{"compound": "decomposition of HCOOH* to HCOO* + H* over Mo(110) in the presence of coadsorbed cyclopentadienyl (Cp) at 2.3 nm⁻²", "system": "1.75 nm² cell", "method": "harmonic transition-state theory on r2SCAN+rVV10//rev-vdW-DF2", "remark": "the same calculation in rev-vdW-DF2 missed its lab check on clean surfaces' barriers; any barrier to entering the layer is left out", "decadic logarithm of the reactive sticking coefficient at 300 °C in the absence of blocking by the layer": 0.0}